Relaxed structures from a DFT study of P on Rh's site at the coherent twin boundary on (111) in Rh (Fm-3m)

They can include metastable forms and reference structures, such as a clean host or a free molecule. Learned potentials proposed many of the starting structures, and made any amorphous part.

A guest at one site (PRh191), relaxed in r2SCAN:
192
Lattice="8.0634 -4.6554 0 0 9.3109 0 0 0 35.1183" pbc="T T T"
Rh 6.737 -2.354 0.005
Rh 4.034 -2.329 -0.002
Rh 2.657 -0.002 0.005
Rh 5.376 0 -0.003
Rh 1.326 2.302 0.005
Rh 4.03 2.326 -0.002
Rh 6.733 2.356 0.005
Rh 0 4.658 -0.002
Rh 2.688 4.655 -0.003
Rh 5.407 4.653 0.005
Rh 1.33 7.011 0.005
Rh 5.376 -3.104 2.196
Rh 1.331 -0.768 2.187
Rh 4.033 -0.78 2.188
Rh 6.723 -0.772 2.188
Rh 0 1.537 2.187
Rh 2.687 1.551 2.196
Rh 5.371 1.553 2.188
Rh 1.341 3.883 2.188
Rh 4.03 3.875 2.188
Rh 6.733 3.887 2.187
Rh 0 6.208 2.196
Rh 2.692 6.208 2.188
Rh 6.721 -3.881 4.391
Rh 2.687 -1.551 4.388
Rh 5.38 -1.552 4.386
Rh 1.342 0.775 4.391
Rh 4.029 0.772 4.386
Rh 6.718 0.78 4.386
Rh 0 3.102 4.388
Rh 2.683 3.103 4.386
Rh 5.377 3.104 4.388
Rh 1.346 5.436 4.386
Rh 4.034 5.428 4.386
Rh 0 7.761 4.391
Rh 4.028 -2.325 6.567
Rh 6.718 -2.328 6.578
Rh 0 0 6.574
Rh 2.689 0.001 6.578
Rh 5.376 0 6.575
Rh 1.345 2.328 6.578
Rh 4.036 2.33 6.567
Rh 6.72 2.326 6.578
Rh 0 4.651 6.567
Rh 2.688 4.655 6.575
Rh 5.375 4.657 6.578
Rh 1.343 6.982 6.578
Rh 5.375 -3.103 8.774
Rh 1.344 -0.776 8.775
Rh 4.031 -0.776 8.776
Rh 6.72 -0.776 8.776
Rh 0 1.551 8.775
Rh 2.688 1.552 8.774
Rh 5.376 1.552 8.776
Rh 1.344 3.879 8.776
Rh 4.032 3.879 8.776
Rh 6.72 3.88 8.775
Rh 0 6.207 8.774
Rh 2.688 6.208 8.776
Rh 4.032 -2.328 10.976
Rh 6.72 -2.327 10.977
Rh 0 0 10.976
Rh 2.688 0 10.977
Rh 5.376 0 10.974
Rh 1.344 2.328 10.977
Rh 4.032 2.328 10.976
Rh 6.719 2.328 10.977
Rh 0 4.655 10.976
Rh 2.688 4.655 10.974
Rh 5.375 4.655 10.977
Rh 1.344 6.983 10.977
Rh 6.719 -3.879 13.164
Rh 2.688 -1.552 13.164
Rh 5.376 -1.552 13.164
Rh 1.344 0.776 13.164
Rh 4.032 0.776 13.164
Rh 6.719 0.776 13.164
Rh 0 3.104 13.164
Rh 2.688 3.104 13.164
Rh 5.376 3.104 13.164
Rh 1.344 5.431 13.164
Rh 4.032 5.431 13.164
Rh 0 7.759 13.164
Rh 5.376 -3.104 15.36
Rh 1.344 -0.776 15.36
Rh 4.032 -0.776 15.36
Rh 6.72 -0.776 15.36
Rh 0 1.552 15.36
Rh 2.687 1.552 15.36
Rh 5.375 1.552 15.36
Rh 1.344 3.88 15.36
Rh 4.032 3.879 15.36
Rh 6.719 3.879 15.36
Rh 0 6.208 15.36
Rh 2.688 6.207 15.36
Rh 4.032 -2.328 17.556
Rh 6.719 -2.328 17.556
Rh 0 0 17.556
Rh 2.688 0 17.556
Rh 5.376 0 17.556
Rh 1.344 2.328 17.556
Rh 4.032 2.328 17.556
Rh 6.72 2.328 17.556
Rh 0 4.655 17.556
Rh 2.688 4.655 17.556
Rh 5.376 4.655 17.556
Rh 1.344 6.983 17.556
Rh 6.72 -3.88 19.752
Rh 2.687 -1.552 19.752
Rh 5.375 -1.552 19.752
Rh 1.344 0.776 19.752
Rh 4.032 0.776 19.752
Rh 6.72 0.776 19.752
Rh 0 3.103 19.752
Rh 2.688 3.104 19.752
Rh 5.376 3.104 19.752
Rh 1.344 5.431 19.752
Rh 4.032 5.432 19.752
Rh 0 7.759 19.752
Rh 5.376 -3.104 21.948
Rh 1.344 -0.776 21.949
Rh 4.032 -0.776 21.949
Rh 6.719 -0.776 21.949
Rh 0 1.552 21.949
Rh 2.688 1.552 21.948
Rh 5.375 1.552 21.949
Rh 1.344 3.88 21.949
Rh 4.032 3.879 21.949
Rh 6.719 3.879 21.949
Rh 0 6.207 21.948
Rh 2.688 6.207 21.949
Rh 4.032 -2.328 24.136
Rh 6.719 -2.328 24.136
Rh 0 0 24.137
Rh 2.688 0 24.136
Rh 5.376 0 24.136
Rh 1.344 2.328 24.136
Rh 4.032 2.328 24.136
Rh 6.72 2.328 24.136
Rh 0 4.656 24.136
Rh 2.688 4.655 24.136
Rh 5.376 4.656 24.136
Rh 1.344 6.983 24.136
Rh 6.72 -3.88 26.338
Rh 2.689 -1.552 26.34
Rh 5.376 -1.552 26.335
Rh 1.343 0.776 26.338
Rh 4.031 0.776 26.335
Rh 6.72 0.776 26.335
Rh 0 3.105 26.34
Rh 2.687 3.103 26.335
Rh 5.375 3.103 26.34
Rh 1.344 5.432 26.335
Rh 4.032 5.431 26.335
Rh 0 7.76 26.338
Rh 4.032 -2.328 28.539
Rh 6.72 -2.327 28.536
Rh 0 0 28.541
Rh 2.688 -0.001 28.536
Rh 5.376 0 28.536
Rh 1.343 2.328 28.536
Rh 4.032 2.328 28.539
Rh 6.719 2.328 28.536
Rh 0 4.655 28.539
Rh 2.688 4.655 28.536
Rh 5.376 4.655 28.536
Rh 1.344 6.983 28.536
Rh 5.37 -3.1 30.715
Rh 1.342 -0.775 30.725
Rh 4.029 -0.773 30.727
Rh 6.718 -0.78 30.727
Rh 0 1.55 30.725
Rh 2.694 1.555 30.715
Rh 5.38 1.553 30.727
Rh 1.345 3.875 30.727
Rh 4.035 3.883 30.727
Rh 6.721 3.88 30.725
Rh 0 6.201 30.715
Rh 2.684 6.208 30.727
Rh 6.726 -3.883 32.935
Rh 2.695 -1.556 32.923
Rh 5.372 -1.554 32.924
Rh 1.337 0.772 32.935
Rh 4.032 0.78 32.924
Rh 6.723 0.774 32.924
Rh 0 3.112 32.923
Rh 2.691 3.102 32.924
Rh 5.368 3.099 32.923
Rh 1.341 5.429 32.924
Rh 4.032 5.435 32.924
Rh 0 7.767 32.935
P 0 0 34.918

A guest at one site (PRh191), relaxed in r2SCAN:
192
Lattice="8.0634 -4.6554 0 0 9.3109 0 0 0 35.1183" pbc="T T T"
Rh 4.032 -2.327 -0.003
Rh 6.72 -2.328 -0.003
Rh 2.688 0.001 0
Rh 5.378 -0.001 0.002
Rh 1.345 2.327 0
Rh 4.031 2.327 0
Rh 6.719 2.328 -0.003
Rh 0 4.655 -0.003
Rh 2.688 4.658 0.002
Rh 5.375 4.655 -0.003
Rh 8.061 4.654 0.002
Rh 1.344 6.983 -0.003
Rh 5.376 -3.104 2.193
Rh 1.344 -0.775 2.194
Rh 4.032 -0.775 2.194
Rh 6.72 -0.776 2.196
Rh 0.001 1.552 2.194
Rh 2.688 1.552 2.2
Rh 5.375 1.552 2.194
Rh 1.345 3.879 2.194
Rh 4.031 3.879 2.194
Rh 6.719 3.879 2.196
Rh 0 6.207 2.193
Rh 2.688 6.208 2.196
Rh 6.721 -3.876 4.392
Rh 5.372 -1.552 4.392
Rh 8.057 -1.548 4.38
Rh 1.345 0.776 4.395
Rh 4.031 0.776 4.395
Rh 6.718 0.779 4.392
Rh 2.688 3.102 4.395
Rh 5.382 3.107 4.38
Rh 1.342 5.428 4.392
Rh 4.034 5.428 4.392
Rh 0.003 7.759 4.392
Rh 2.688 7.751 4.38
Rh 6.721 -2.325 6.58
Rh 2.688 0.009 6.601
Rh 5.385 -0.005 6.576
Rh 8.062 -0.003 6.58
Rh 1.352 2.323 6.601
Rh 4.024 2.323 6.601
Rh 6.718 2.33 6.58
Rh 2.688 4.666 6.576
Rh 5.377 4.653 6.58
Rh 8.054 4.65 6.576
Rh 1.347 6.983 6.58
Rh 4.029 6.983 6.58
P 2.688 1.552 8.597
Rh 5.376 -3.104 8.777
Rh 6.723 -0.778 8.778
Rh 1.349 -0.747 8.784
Rh 4.027 -0.747 8.784
Rh 0.028 1.542 8.784
Rh 5.348 1.542 8.784
Rh 1.366 3.861 8.784
Rh 4.009 3.861 8.784
Rh 6.716 3.877 8.778
Rh 0 6.207 8.777
Rh 2.688 6.212 8.778
Rh 6.72 -2.325 10.974
Rh 2.688 0.015 10.96
Rh 5.378 -0.001 10.983
Rh 8.061 -0.002 10.974
Rh 1.357 2.32 10.96
Rh 4.018 2.32 10.96
Rh 6.719 2.331 10.974
Rh 2.688 4.658 10.983
Rh 5.378 4.653 10.974
Rh 8.061 4.654 10.983
Rh 1.347 6.982 10.974
Rh 4.029 6.982 10.974
Rh 6.721 -3.876 13.163
Rh 5.372 -1.552 13.163
Rh 8.063 -1.551 13.164
Rh 1.345 0.777 13.161
Rh 4.031 0.777 13.161
Rh 6.718 0.779 13.163
Rh 2.688 3.102 13.161
Rh 5.376 3.104 13.164
Rh 1.342 5.429 13.163
Rh 4.034 5.429 13.163
Rh 0.003 7.758 13.163
Rh 2.688 7.758 13.164
Rh 5.376 -3.104 15.361
Rh 1.343 -0.775 15.361
Rh 4.032 -0.775 15.361
Rh 6.724 -0.778 15.352
Rh 0 1.551 15.361
Rh 2.688 1.552 15.354
Rh 5.375 1.551 15.361
Rh 1.345 3.88 15.361
Rh 4.031 3.88 15.361
Rh 6.715 3.877 15.352
Rh 0 6.207 15.361
Rh 2.688 6.212 15.352
Rh 4.031 -2.327 17.555
Rh 6.72 -2.327 17.555
Rh 2.688 0.001 17.554
Rh 5.377 -0.001 17.552
Rh 1.345 2.327 17.554
Rh 4.031 2.327 17.554
Rh 6.719 2.328 17.555
Rh 0 4.655 17.555
Rh 2.688 4.657 17.552
Rh 5.376 4.655 17.555
Rh 8.062 4.654 17.552
Rh 1.344 6.983 17.555
Rh 6.719 -3.879 19.749
Rh 5.376 -1.552 19.749
Rh 6.72 0.776 19.749
Rh 1.344 5.432 19.749
Rh 4.032 5.432 19.749
Rh 0 7.759 19.749
Rh 2.688 -1.552 19.75
Rh 1.344 0.776 19.751
Rh 4.031 0.776 19.751
Rh 0 3.103 19.75
Rh 2.688 3.103 19.751
Rh 5.375 3.103 19.75
Rh 5.376 -3.104 21.947
Rh 1.344 -0.776 21.947
Rh 4.032 -0.776 21.947
Rh 6.719 -0.776 21.945
Rh 0 1.552 21.947
Rh 2.688 1.552 21.947
Rh 5.376 1.552 21.947
Rh 1.344 3.88 21.947
Rh 4.032 3.88 21.947
Rh 6.72 3.88 21.945
Rh 0 6.207 21.947
Rh 2.688 6.207 21.945
Rh 4.032 -2.328 24.135
Rh 6.72 -2.328 24.135
Rh -0.001 0 24.135
Rh 2.688 0 24.135
Rh 5.376 0 24.135
Rh 1.344 2.328 24.135
Rh 4.031 2.328 24.135
Rh 6.719 2.328 24.135
Rh 0 4.655 24.135
Rh 2.688 4.656 24.135
Rh 5.376 4.655 24.135
Rh 1.344 6.983 24.135
Rh 6.719 -3.879 26.336
Rh 2.688 -1.552 26.336
Rh 5.375 -1.552 26.336
Rh 1.344 0.776 26.336
Rh 4.031 0.776 26.336
Rh 6.72 0.776 26.336
Rh 0 3.104 26.336
Rh 2.688 3.103 26.336
Rh 5.375 3.104 26.336
Rh 1.344 5.431 26.336
Rh 4.032 5.431 26.336
Rh 0 7.759 26.336
Rh 4.032 -2.328 28.537
Rh 6.72 -2.328 28.537
Rh -0.001 0 28.536
Rh 2.688 0 28.537
Rh 5.376 0 28.536
Rh 1.344 2.328 28.537
Rh 4.032 2.328 28.537
Rh 6.719 2.328 28.537
Rh 0 4.655 28.537
Rh 2.688 4.656 28.536
Rh 5.376 4.655 28.537
Rh 1.344 6.983 28.537
Rh 5.376 -3.104 30.724
Rh 1.344 -0.776 30.724
Rh 4.032 -0.776 30.724
Rh 6.719 -0.776 30.725
Rh 0 1.552 30.724
Rh 2.688 1.552 30.723
Rh 5.376 1.552 30.724
Rh 1.344 3.88 30.724
Rh 4.032 3.88 30.724
Rh 6.72 3.88 30.725
Rh 0 6.207 30.724
Rh 2.688 6.207 30.725
Rh 6.72 -3.88 32.922
Rh 2.688 -1.551 32.921
Rh 5.376 -1.552 32.922
Rh 1.344 0.776 32.922
Rh 4.031 0.776 32.922
Rh 6.72 0.776 32.922
Rh 0 3.103 32.921
Rh 2.688 3.103 32.922
Rh 5.375 3.103 32.921
Rh 1.344 5.431 32.922
Rh 4.032 5.431 32.922
Rh 0 7.759 32.922
